Al3GaPt4Ca2 [P-4m2, No. 115] by r2SCAN -> width of the hyperbolic region 0.00 eV, average interband ε₂ between 800 and 2500 nm 48
SrCaAu4Zn2 [R-3m] by r2SCAN -> ⟨V_Bader⟩(Sr) 19.7 Å3, ⟨V_Bader⟩(Ca) 14.2 Å3, ⟨V_Bader⟩(Au) 28.3 Å3, ⟨V_Bader⟩(Zn) 15.9 Å3